Compound	Symmetry	Case	Theory	Remark	Heat of solution from its element [eV]
Ba2Mn3Sb2O2	I4/mmm	dilute Mg solute	DFT-r2SCAN	it replaces Mn; with a chemical potential of -0.07 eV for the replaced atom	-1.52
GaNb3C	Cmcm	dilute Al impurity	DFT-r2SCAN	it replaces Ga; with a chemical potential of -1.14 eV for the replaced atom	-0.82